{"formula": "Sr2MgP2", "sg": "Cmc21", "xc": "QSGW", "calculated band gap [eV]": 2.55}
{"formula": "MnAl", "case": "(100) film, about 8 Å thick (on the ordered crystal's own axes)", "xc": "HSE", "net moment [μB/atom]": 1.74}
{"formula": "B19 TiAu martensite", "case": "(100)-oriented surface, 4.6 Å thick", "xc": "AM05", "remark": "doubtful: it includes the strain energy of another functional's geometry", "surface energy [J/m2]": 1.86}
{"formula": "RuPtNi2Al2", "sg": "P4mm, No. 99", "case": "(110)-oriented surface, 5.9 Å thick", "xc": "r2SCAN+rVV10", "density of states within about 0.2 eV of the Fermi level [states/eV per atom]": 0.916}
{"formula": "HfNb3C2N2", "sg": "Cm, No. 8", "xc": "HSE", "remark": "doubtful: it includes the strain energy of another functional's geometry", "energy of formation [eV/atom]": -1.02}
{"formula": "inverse perovskite Sr3GeO", "sg": "Pnma, No. 62", "case": "O-site S (S_O), sublattice concentration 1/8", "xc": "HSE", "calculated widest gap near the Fermi level [eV]": 1.063, "calculated gap between filled and empty levels [eV]": 1.063}
{"formula": "InFeF3", "sg": "Pm-3m, No. 221", "case": "In-site Pb (Pb_In), sublattice concentration 1/8", "xc": "LDA", "remark": "doubtful: it includes the strain energy of another functional's geometry", "substitution energy [eV]": 0.70}
{"formula": "MgAlNO", "sg": "Pca21", "case": "Ga substituting for Al, 12.5% Ga", "xc": "DD-PBE0", "calculated widest gap near the Fermi level [eV]": 5.248, "calculated gap between filled and empty levels [eV]": 5.248}